DFT results

Q: What does r2SCAN ΔSCF give for an O atom (neighbours Zn at 1.94 Å (which has 3 O), In at 2.07 Å (6 O), In at 2.10 Å (5 O); 2.61 Å from the defect) at interstitial H (charge -1; as H on metal; nearest metals Zn at 1.8 Å, In at 1.9 Å, Zn at 2.5 Å, Ga at 2.8 Å and In at 3.1 Å) in low-density a-InGaZnO4 model with ρ = 5.53 g·cm⁻³ (remark: not checked against measurements; a learned potential made the glass; usually not the lowest form at this charge; without the cell's charged background, about 0.2 eV higher per unit of positive charge)?
A: The core-level O 1s binding-energy shift (relative to its element's mean in the defect-free film) is -0.80 eV.